Computed values

substitutional La on the Ta site in amorphous Ta4N, mean over sites by RPBE on r2SCAN geometries (remark: not checked against measurements; a learned potential made the glass) -> site-substitution energy against elemental bulk La and Ta 2.28 eV
I in place of one Si atom 5.0 Å below the Si/Ti-terminated TiSi(210) surface, axes b < c < a by BEEF-vdW on rescaled rev-vdW-DF2 geometries (remark: the same calculation in rev-vdW-DF2 missed its lab check on pure metals) -> ΔE for host + HI(g) → host with I replacing one Si + ½ H2(g) + Si(s) 4.13 eV
Nb_Ta defect 1.2 Å beneath the Si-terminated (10-12) surface of TaSi2 by BEEF-vdW on rescaled rev-vdW-DF2 geometries (remark: the same calculation in rev-vdW-DF2 missed its lab check on pure metals) -> Nb-for-Ta substitution energy vs. solid niobium and tantalum -0.26 eV, energy of segregation from the corresponding site 4.2 Å deep to this site (negative if favorable) -0.04 eV
Pd in place of one Al atom 5.5 Å below the Al-terminated γ-TiAl(110) surface, indices of the four-atom cell by RPBE on rescaled rev-vdW-DF2 geometries (remark: the same calculation in rev-vdW-DF2 missed its lab check on pure metals) -> Pd-for-Al substitution energy vs. solid palladium and aluminum -0.32 eV
Al in place of one N atom 4.3 Å below the TiN(100) surface by r2SCAN+rVV10 on rescaled rev-vdW-DF2 geometries (remark: the same calculation in rev-vdW-DF2 missed its lab check on pure metals; run without spin, though it may be magnetic) -> substitution energy E_sub, Al on N site, μ_Al = μ(bulk Al), μ_N = μ(NH3, gas) − 3/2 μ(H2) 8.60 eV
Ta_Ti in TiSi2(131) (C54 phase, Si/Ti termination, site depth 0.6 Å), axes a < b < c by BEEF-vdW on rescaled rev-vdW-DF2 geometries (remark: the same calculation in rev-vdW-DF2 missed its lab check on pure metals) -> Ta-for-Ti substitution energy vs. solid tantalum and titanium 0.35 eV, energy of segregation from the corresponding site 4.6 Å deep to this site (negative if favorable) 0.18 eV
Rh in place of one Ti atom 4.5 Å below the Ti(0001) surface by r2SCAN+rVV10 on rescaled rev-vdW-DF2 geometries (remark: the same calculation in rev-vdW-DF2 missed its lab check on pure metals; magnetic, but relaxed without spin) -> Rh-for-Ti substitution energy vs. solid rhodium and titanium -1.05 eV
Mg on Ta's site in amorphous Ta75Si25, mean over sites by r2SCAN meta-GGA (remark: not checked against measurements; a learned potential made the glass) -> site-substitution energy against elemental bulk Mg and Ta 1.11 eV
substitutional Rh at a lattice site 4.0 Å below the stepped Mo(321) surface by RPBE on rescaled rev-vdW-DF2 geometries (remark: the same calculation in rev-vdW-DF2 missed its lab check on pure metals) -> Rh-for-Mo substitution energy vs. solid rhodium and molybdenum 0.46 eV
one Si solute atom at a substitutional site 5.2 Å under the FM Ni(100) surface by rev-vdW-DF2 (remark: this method missed its lab check on pure metals) -> Si-for-Ni substitutional energy E_subst (reference states: pure solid Si, pure ferromagnetic solid Ni) -1.60 eV
substitutional Pt on the Hf site in amorphous Hf41Si11N48, mean over sites by r2SCAN meta-GGA (remark: not checked against measurements; a learned potential made the glass) -> site-substitution energy against elemental bulk Pt and Hf 2.71 eV
Co in place of one Ru atom in the top plane of the Ru(10-11) surface by r2SCAN+rVV10 on rescaled rev-vdW-DF2 geometries (remark: the same calculation in rev-vdW-DF2 missed its lab check on pure metals) -> substitutional incorporation energy of Co from its ferromagnetic elemental solid, with the displaced Ru placed in solid Ru 0.09 eV